At the r2SCANh level, monoclinic Cs2Hf3Ge3WO16 (Cm) shows a formation energy from the elements of -2.64 eV/atom.
According to r2SCAN+U, monoclinic CrTaO4 (P2/m) has a formation energy from the elements of -2.81 eV/atom.
According to r2SCAN+rVV10, orthorhombic CH (Pnma) has a formation energy from the elements of 0.02 eV/atom.
At the r2SCAN+rVV10 level, KAgS (Pnma) shows a formation energy from the elements of -0.77 eV/atom.
According to r2SCAN, tetragonal VW2Si6 (I4/mmm) has a formation energy from the elements of -0.35 eV/atom.
At the r2SCAN level, tetragonal Dy2MgSi2 (P4/mbm) shows a formation energy from the elements of -0.79 eV/atom.
According to r2SCAN, tetragonal ordered Ba0.8Sr0.2O (I4/m) has a formation energy from the elements of -2.79 eV/atom.
At the r2SCAN level, Ba3Al2TiO4(BO3)2F2 (Amm2) shows a formation energy from the elements of -3.26 eV/atom.
According to r2SCAN, hexagonal ScHf2N3 (P63mc) has a formation energy from the elements of -2.04 eV/atom.
At the r2SCAN+U+rVV10 level, NaTi2BrCl8 (C2/c) shows a formation energy from the elements of -1.73 eV/atom.
At the r2SCAN level, ZnHf4Se8 (F-43m) shows a formation energy from the elements of -1.40 eV/atom.
According to HSE06, Cs2WO3(TeO3) (Pnma) has a formation energy from the elements of -1.77 eV/atom.
According to optB86b-vdW, SnC2NH8I2Br (P1) has a formation energy from the elements of -0.35 eV/atom.
At the HSE06 level, monoclinic Na2MgNb4O8 (P2/m) shows a formation energy from the elements of -2.45 eV/atom.
According to r2SCAN+rVV10, KNaSb2Se4 (P-1) has a formation energy from the elements of -0.76 eV/atom.
According to r2SCANh, monoclinic ZnWO3F2 (C2/m) has a formation energy from the elements of -2.39 eV/atom.
According to PBE0, orthorhombic KNbB2O6 (Pmn21) has a formation energy from the elements of -2.61 eV/atom.
According to PBEsol, rhombohedral YFe3IrAs12 (R-3) has a formation energy from the elements of -0.47 eV/atom.
According to PBEsol, monoclinic CaMg5Ta2O2N6 (Pc) has a formation energy from the elements of -1.52 eV/atom.
According to r2SCAN, tetragonal Mo3Si4 (I4/mmm) has a formation energy from the elements of -0.41 eV/atom.
According to r2SCAN+rVV10, tetragonal SrIrAs (P4/nmm) has a formation energy from the elements of -0.70 eV/atom.
According to HSE06, rhombohedral CaScTaNbO3N3 (R3) has a formation energy from the elements of -2.18 eV/atom.
At the r2SCAN level, orthorhombic MnIrAl4 (Pmmm) shows a formation energy from the elements of -0.53 eV/atom.
At the PBEsol level, BaMgBe4 (P6/mmm) shows a formation energy from the elements of 0.33 eV/atom.